Computed values

[DFT (r2SCAN)] Se1 Zn1: hole effective mass in the heaviest direction = 0.65 mₑ, m*_DOS,h = 1.97 mₑ, splitting between the top two valence bands at the VBM = 0.00 eV, smallest energy separation to the next band among states near the valence band maximum = 0.00 eV; vs expt.: hole mass = 0.6 m_e (zincblende, 300 K)